First-principles data

Formula, Space group, Theory, Atomic volume [Å3/atom]
InGa3PAs3, Pm, DFT-LDA, 22.7